Calculated properties

crystal & symmetry & case & theory & remark & result \\
\hline
Ca4VF10 & C2/m & - & r²SCAN+U & - & highest phonon frequency 488 cm-1; highest longitudinal phonon frequency at gamma 484 cm-1; mean phonon frequency 260 cm-1; Debye temperature of the mean phonon frequency 499 K; widest phonon gap 0 cm-1; zero point energy 48.4 meV/atom \\
Zn2Ni3O8 & P63mc & at 300 K & r²SCAN+U & - & lattice thermal conductivity within one 100 nm grain (a) 9.3 W/(m K); lattice thermal conductivity within one 100 nm grain (b) 9.3 W/(m K); lattice thermal conductivity within one 100 nm grain (c) 4.8 W/(m K) \\
AlSiCN & P3m1 & - & r²SCAN & - & powder d 3.41 pm/V; largest d with pump and harmonic polarised alike 4.97 pm/V; Miller ratio 0.041 pm/V \\
NiNb2O6 & P42/mnm & - & r²SCAN+U & - & bulk modulus 197 GPa \\
CaYCuTe$_{2}$Se & Cmcm & holes & r²SCAN+SOC & The undoped crystal's own electrons and holes change the coefficient by 10 μV/K or more up to 10¹⁹ per cm³ at 900 K, and the second set's often at heavier doping and lower temperature too. Those values hang on the gap, and on giving electrons and holes the same relaxation time. r2SCAN usually makes a gap too narrow. HSE06 gives these bands a gap of 1.01 eV & Seebeck coefficient at 600 K (doping 1e+18 per cm³) 514 μV/K; Seebeck coefficient at 600 K (doping 1e+19 per cm³) 325 μV/K; Seebeck coefficient at 600 K (doping 1e+20 per cm³) 168 μV/K; Seebeck coefficient at 600 K (doping 1e+21 per cm³) 59 μV/K \\
Ba$_{2}$In$_{2}$O$_{5}$ (barium indate) & Pmm2 & - & r²SCAN & - & vibrational free energy (50 K) 46 meV/atom; vibrational free energy (100 K) 43 meV/atom; vibrational free energy (200 K) 27 meV/atom; vibrational free energy (298 K) 2 meV/atom; vibrational free energy (600 K) -114 meV/atom; vibrational free energy (1000 K) -325 meV/atom \\
Ba$_{3}$Te$_{2}$O$_{9}$ & P6$_{3}$/mmc & absolute temperature 300 K & r²SCAN & - & lattice thermal conductivity 2.1 W/(m K); isotopically pure lattice thermal conductivity 2.1 W/(m K); lattice thermal conductivity in 100 nm grains 1.7 W/(m K); lattice thermal diffusivity 0.98 mm²/s; isochoric heat capacity 2.14 MJ/(m³ K); heat capacity weighted anharmonic linewidth percent of frequency 2.7 \\
Cs$_{2}$RbAs & P6$_{3}$/mmc & - & r²SCAN+rVV10 & may be too low, without LO-TO splitting & highest phonon frequency 107 cm-1 \\
BaSiS3 & C2/c & at 300 K & r²SCAN+rVV10 & - & frequency below which heat is carried in 100 nm grains (50%) 32 cm-1; frequency below which heat is carried in 100 nm grains (90%) 74 cm-1 \\
MgCN$_{2}$ (magnesium cyanamide) & R$\bar{3}$m & - & r²SCAN & - & band edge's slope at 300 K (conduction edge at a fixed lattice) -0.32 meV/K; band edge's zero point shift (conduction edge at a fixed lattice) -298 meV; band edge's shift at 300 K (conduction edge at a fixed lattice) -342 meV \\
Ca$_{12}$Al$_{14}$O$_{33}$ (C12A7) & I$\bar{4}$ & - & r²SCAN & - & strongest Raman line 247 cm-1; strongest Raman line percent of area 15; strongest Raman line efficiency 15 ×10⁻⁹ per cm per sr; total Raman efficiency 97 ×10⁻⁹ per cm per sr; mean electronic permittivity 2.68 \\
Y6IrO12 & R-3 & at 600 K & r²SCAN & - & frequency below which heat is carried in 100 nm grains (50%) 71 cm-1; frequency below which heat is carried in 100 nm grains (90%) 235 cm-1 \\